Simulation summary

crystal  space group  functional  worst-axis resistivity scaling figure of merit ρ0 × λ [×10⁻¹⁶ Ω m²]
WAl5  P6322  r²SCAN  28.2